{"compound": "NiCp(NO) adsorbed on Si-terminated NiSi2(111) precovered with 5.2 I per nm²", "system": "simulation cell of 1.15 nm² in the surface plane", "method": "optB88-vdW//rev-vdW-DF2", "remark": "the same calculation in rev-vdW-DF2 missed its lab check on clean surfaces; an adsorbed state may be short-lived", "adsorption energy, with more negative values meaning stronger binding [eV]": -0.82}
{"compound": "adsorbed CO2 on the aluminum-terminated (100) surface of RuAl already bearing 11.2 CO per square nanometer", "system": "simulation cell of 1.07 nm² in the surface plane", "method": "RPBE//rev-vdW-DF2", "remark": "the same calculation in rev-vdW-DF2 missed its lab check on clean surfaces; an adsorbed state may be short-lived", "adsorption energy, with more negative values meaning stronger binding [eV]": 0.03}
{"compound": "SF6/Pd(111), clean surface", "system": "0.95 intact molecules per nm²", "method": "rev-vdW-DF2", "remark": "the same calculation in r2SCAN+rVV10 missed its lab check", "E_ad (negative values indicate attraction to the surface) [eV]": -0.21}
{"compound": "pyridine adsorbed on bare β-Si3N4(10-10)", "system": "coverage 0.76 per nm², intact", "method": "RPBE-D3//r2SCAN+rVV10", "remark": "not checked against measurements; the gap nearly closes, so it's sensitive to the cell and method; a bond of the surface opens", "E_ad (negative values indicate attraction to the surface) [eV]": -2.47}
{"compound": "acetylacetone (enol) adsorbed on fluorinated anatase TiO2(001), with 4.7 terminal F per nm²", "system": "0.78 intact molecules per nm²", "method": "HSE06-D3//r2SCAN+rVV10", "remark": "not checked against measurements; the real surface's reconstruction is left out", "E_ad (negative values indicate attraction to the surface) [eV]": -1.15}
{"compound": "ScCp2Cl adsorbed on Al/Sc-terminated Al3Sc(111) precovered with 2.5 (Cp) per nm²", "system": "2.03 nm² cell", "method": "r2SCAN+rVV10//rev-vdW-DF2", "remark": "the same calculation in rev-vdW-DF2 missed its lab check on clean surfaces; an adsorbed state may be short-lived", "adsorption energy, with more negative values meaning stronger binding [eV]": -0.99, "weakening of adsorption relative to the clean surface (positive if weaker) [eV]": 0.42}
{"compound": "MoF6 adsorbed on the F-precovered (14.5 nm⁻²), Si-terminated (112) surface of tetragonal MoSi2", "system": "simulation cell of 1.24 nm² in the surface plane", "method": "r2SCAN+rVV10//rev-vdW-DF2", "remark": "the same calculation in rev-vdW-DF2 missed its lab check on clean surfaces; the surface itself rearranges; the layer rearranges into a lower form than its reference; it may split as it lands; the layer has a lower arrangement that the search missed; may include a further rebuilding of the surface", "adsorption energy, with more negative values meaning stronger binding [eV]": -0.82}
{"compound": "Ta(NMe2)5 adsorbed on a free monolayer of WS2", "system": "0.72 intact molecules per nm²", "method": "ωB97M-V//r2SCAN+rVV10", "remark": "not checked against measurements", "E_ad (negative values indicate attraction to the surface) [eV]": -0.96}
{"compound": "NbCl5 adsorbed on Si-terminated NbSi2(10-12) precovered with 5.2 I per nm²", "system": "simulation cell of 1.53 nm² in the surface plane", "method": "optB88-vdW//rev-vdW-DF2", "remark": "the same calculation in rev-vdW-DF2 missed its lab check on clean surfaces", "adsorption energy, with more negative values meaning stronger binding [eV]": -0.96}
{"compound": "hexafluorobutadiene adsorbed on 4H-SiC(0001), with one H on each top Si atom", "system": "1.02 intact molecules per nm²", "method": "r2SCAN+rVV10", "remark": "not checked against measurements", "E_ad (negative values indicate attraction to the surface) [eV]": -0.35}
{"compound": "adsorbed AlH(CH3)2 on the aluminum-terminated (110) surface of Al3Ta already bearing 8.6 CH3 per square nanometer", "system": "simulation cell of 1.4 nm² in the surface plane", "method": "RPBE//rev-vdW-DF2", "remark": "the same calculation in rev-vdW-DF2 missed its lab check on clean surfaces; an adsorbed state may be short-lived; the layer has a lower arrangement that the search missed", "adsorption energy, with more negative values meaning stronger binding [eV]": 0.03}
{"compound": "CO2 adsorbed at aminated monoclinic HfO2(001) (bridging NH2: 3.8 nm⁻², bridging OH: 3.8 nm⁻²)", "system": "0.95 intact molecules per nm²", "method": "RPBE-D3//r2SCAN+rVV10", "remark": "not checked against measurements; the surface is metastable, as it has a lower form; at best metastable, as a reacted form is lower in r2SCAN+rVV10", "E_ad (negative values indicate attraction to the surface) [eV]": 0.07}
{"compound": "H2 adsorbate on the RhAl(110) slab with mixed Al–Rh termination and a pre-existing Cl adlayer of 6.9 atoms/nm²", "system": "simulation cell of 1.01 nm² in the surface plane", "method": "rev-vdW-DF2", "remark": "this method missed its lab check on clean surfaces", "adsorption energy, with more negative values meaning stronger binding [eV]": -0.33}
{"compound": "I atom adsorbed on Rh(111) at an I precoverage of 5.0 nm⁻²", "system": "simulation cell of 1.01 nm² in the surface plane", "method": "optB88-vdW//rev-vdW-DF2", "remark": "the same calculation in rev-vdW-DF2 missed its lab check on clean surfaces", "adsorption energy, with more negative values meaning stronger binding [eV]": -2.30, "weakening of adsorption relative to the clean surface (positive if weaker) [eV]": 1.01}
{"compound": "SiF2I2 adsorbed on Si-terminated HfSi(210) (axes b < c < a)", "method": "RPBE//rev-vdW-DF2", "remark": "the same calculation in rev-vdW-DF2 missed its lab check; an adsorbate has partly split", "adsorption energy, with more negative values meaning stronger binding [eV]": -0.67, "formation energy w.r.t. HF(g) + SiH4(g) + HI(g) + H2(g) [eV]": -4.04}
{"compound": "adsorbed CH3 on the silicon-terminated (111) surface of CoSi2 already bearing 1.8 PF3 per square nanometer", "system": "simulation cell of 1.12 nm² in the surface plane", "method": "optB88-vdW//rev-vdW-DF2", "remark": "the same calculation in rev-vdW-DF2 missed its lab check on clean surfaces", "adsorption energy, with more negative values meaning stronger binding [eV]": -2.31, "weakening of adsorption relative to the clean surface (positive if weaker) [eV]": 0.01}